| Formula | Space group | Case | Theory | Remark | Mean electron effective mass [electron masses] | lab value |
|---|---|---|---|---|---|---|
| CdPb5Se3Te3 | P3m1 | - | DFT-r2SCAN | - | 0.18 | - |
| ordered SnHg0.5Zn0.5S2 | Cm | - | DFT (LDA) | - | 0.18 | - |
| RbPbP | P63mc | on the lattice of RbPbAs | rSCAN | - | 0.53 | - |
| titanium(IV) oxide(B) | C2/m | - | DFT-PBEsol | - | 2.00 | TiO2 (anatase, I41/amd): electron mass = 1 m_e (single crystal) |
| tetragonal pentaerythritol (C5H12O4) | - | at p = 2 GPa | r2SCAN+D3(BJ) | - | 0.80 | - |
| B3CsS5 | P1 | - | DFT-r2SCAN | - | 1.10 | - |
| AgAlLiScSe4 | Aem2 | - | DFT-r2SCAN | doubtful | 0.41 | - |
| ordered WSe1.25Te0.75 | Cm | - | DFT (LDA) | doubtful | 0.50 | - |
| I4Li2Mg | Cmmm | - | LAK | - | 0.45 | - |
| C6H18BGaO | P21/c | at 0.5 GPa | r2SCAN+D3(BJ) | - | 0.88 | - |
| Se2Sr2Te | I4/mmm | at p = 4 GPa | AM05 | - | 0.31 | - |
| MgO6Zn5 | C222 | - | DFT-PBEsol | doubtful: the pseudopotential, basis or grid may have caused an error | 0.18 | - |
| GaBr2 | C2/m | at 6 GPa | SOGGA11 | doubtful | 0.36 | - |
| lutetium sesquisulfide | Pnma | - | rev-vdW-DF2 | - | 0.41 | - |
| C8O4S2 | Pca2_1 | - | TASK | - | 5.35 | - |
| Hf2Se10Sn3 | P-3m1 | - | MS-B86bl | - | 0.40 | - |